Calculated properties

We ran r2SCAN+rVV10 on a top Hf atom (originally bonded to 4 O and 3 Cl) carrying 1 TMEDA (TMEDA = tetramethylethylenediamine) on chlorinated monoclinic HfO2(-111), with 9.2 Cl per nm² (1.31 nm² cell) (remark: includes the strain of a crowded layer) and found that its Bader charge on Hf is 2.48 e, its total net charge on the ligands (Bader) is 0.18 e, its displacement of the Hf atom toward the vacuum is 4.80 Å, its shortest bond length between the Hf atom and the surface is 2.50 Å and its CN of Hf to the surface (remaining bonds, excluding ligands) is 1.